DFT results

Task: estimate the hybrid DFT (HSE06) result for HgCrIO₆ (No. 149).
Answer: calculated least direct gap 2.03 eV and calculated band gap with spin-orbit coupling 1.90 eV

Task: estimate the hybrid DFT (HSE06) result for Zn₄B₂O₇ (No. 5).
Answer: calculated least direct gap 3.77 eV and calculated band gap with spin-orbit coupling 3.77 eV

Task: estimate the hybrid DFT (HSE06) result for C₄H₈Br₂CuN₂O₄ (No. 15).
Answer: calculated least direct gap 3.02 eV

Q: What does hybrid DFT (HSE06) give for MgSn₂O₅ (No. 63)?
A: The calculated least direct gap is 3.76 eV, the calculated band gap with spin-orbit coupling is 3.60 eV and the calculated least direct gap with spin-orbit coupling is 3.77 eV.

Q: What does hybrid DFT (HSE06) give for LiC₂O₂ (No. 12)?
A: The calculated least direct gap is 4.05 eV and the calculated band gap with spin-orbit coupling is 3.70 eV.

Q: What does GW (G₀W₀@r²SCAN) give for NaNbO₂ (No. 194)?
A: The calculated least direct gap is 2.45 eV, the quasiparticle weight at valence top is 0.75, the quasiparticle weight at conduction bottom is 0.76, the calculated band gap with spin-orbit coupling is 2.32 eV and the calculated least direct gap with spin-orbit coupling is 2.39 eV.

Q: What does hybrid DFT (HSE06) give for OsOBr₂ (No. 71)?
A: The calculated least direct gap is 1.76 eV.

Q: What does hybrid DFT (HSE06) give for Li2MnSiO4 (Pmn21)?
A: The calculated least direct gap is 4.95 eV.

Q: What does hybrid DFT (HSE06) give for C₂₀H₁₆Cu₂N₄O₂₁V₈ (No. 2)?
A: The calculated least direct gap is 2.02 eV.

Task: estimate the hybrid DFT (HSE06) result for NaBiZn₂F₈ (No. 65).
Answer: calculated least direct gap 6.17 eV, calculated band gap with spin-orbit coupling 5.13 eV and calculated least direct gap with spin-orbit coupling 5.31 eV

Task: estimate the hybrid DFT (HSE06) result for SrNpO₃ (No. 74).
Answer: calculated least direct gap 3.45 eV

Task: estimate the DFT (r2SCAN) result for SrMg2ZnF8 (Cmmm).
Answer: calculated least direct gap 6.43 eV

Q: What does hybrid DFT (HSE06) give for La2Cu(SeO3)4 (P21/c)?
A: The calculated least direct gap is 4.16 eV.

Task: estimate the hybrid DFT (HSE06) result for MnSn₂F₆ (No. 15).
Answer: calculated least direct gap 4.21 eV and calculated band gap with spin-orbit coupling 4.10 eV

Q: What does hybrid DFT (HSE06) give for Cd₂(OH)₃Cl (No. 62)?
A: The calculated least direct gap is 3.77 eV and the calculated band gap with spin-orbit coupling is 3.76 eV.

Task: estimate the r²SCAN+U result for Rb₂SrMnF₆ (No. 225).
Answer: calculated least direct gap 3.85 eV

Q: What does hybrid DFT (HSE06) give for Pb3TcO6 (Cmc21)?
A: The calculated least direct gap is 1.55 eV.

Q: What does hybrid DFT (HSE06) give for ZnBeTe₂ (No. 160)?
A: The calculated least direct gap is 3.02 eV, the calculated band gap with spin-orbit coupling is 2.27 eV and the calculated least direct gap with spin-orbit coupling is 2.71 eV.

Task: estimate the hybrid DFT (HSE06) result for Ba₂CmIrO₆ (No. 225).
Answer: calculated least direct gap 1.15 eV

Task: estimate the hybrid DFT (HSE06) result for YCdCr₂O₈ (No. 119).
Answer: calculated least direct gap 1.71 eV

Q: What does hybrid DFT (HSE06) give for TlMn₃(BO₃)₄ (No. 5)?
A: The calculated least direct gap is 2.34 eV and the calculated band gap with spin-orbit coupling is 1.96 eV.

Task: estimate the hybrid DFT (HSE06) result for Fr₂Ag₂TiSe₄ (No. 21).
Answer: calculated least direct gap 2.70 eV, calculated band gap with spin-orbit coupling 2.13 eV and calculated least direct gap with spin-orbit coupling 2.70 eV

Task: estimate the hybrid DFT (HSE06) result for BaAl₂SnS₆ (No. 15).
Answer: calculated least direct gap 1.57 eV, calculated band gap with spin-orbit coupling 1.54 eV and calculated least direct gap with spin-orbit coupling 1.54 eV

Task: estimate the DFT (r2SCAN) result for TlPbGaF6 (P312).
Answer: calculated least direct gap 4.97 eV and calculated band gap with spin-orbit coupling 4.30 eV

Q: What does hybrid DFT (HSE06) give for Tl2SrZnF6 (C2/m)?
A: The calculated least direct gap is 5.28 eV, the calculated band gap with spin-orbit coupling is 5.08 eV and the calculated least direct gap with spin-orbit coupling is 5.08 eV.

Q: What does DFT (r2SCAN) give for BaPaPO₂ (No. 99)?
A: The calculated least direct gap is 1.37 eV and the calculated band gap with spin-orbit coupling is 0.89 eV.

Task: estimate the r²SCAN+U result for AcPuO₄(OH)₂ (No. 2).
Answer: calculated least direct gap 2.22 eV and calculated band gap with spin-orbit coupling 1.76 eV

Q: What does hybrid DFT (HSE06) give for La3Ge6N11 (P4bm)?
A: The calculated least direct gap is 4.28 eV and the calculated band gap with spin-orbit coupling is 4.25 eV.

Task: estimate the hybrid DFT (HSE06) result for CeHCl₂ (No. 194).
Answer: calculated least direct gap 4.27 eV

Task: estimate the hybrid DFT (HSE06) result for K₂Te₂O₅ (No. 14).
Answer: calculated least direct gap 4.76 eV, calculated band gap with spin-orbit coupling 4.61 eV and calculated least direct gap with spin-orbit coupling 4.74 eV

Task: estimate the r²SCAN+rVV10 result for Fr₂PdBr₅ (No. 123).
Answer: calculated least direct gap 0.27 eV

Task: estimate the hybrid DFT (HSE06) result for schmitterite (UTeO5) (Pbcm).
Answer: calculated least direct gap 3.89 eV, calculated band gap with spin-orbit coupling 3.62 eV and calculated least direct gap with spin-orbit coupling 3.65 eV